Calculated properties

Calculations on β-lithium arsenate with PBE yield a mean electron mass of 0.61 electron masses.